CsK2InCl6 (R3)
functional: DFT-HSE06
lowest optical-branch frequency at the BZ center (negative for an imaginary mode): 39.02 cm⁻¹

Ti6O (P-31m), +3.6% uniaxial strain along [0001], other dimensions held
functional: GFN1-xTB (tight binding)
lowest optical-branch frequency at the BZ center (negative for an imaginary mode): 146.9 cm⁻¹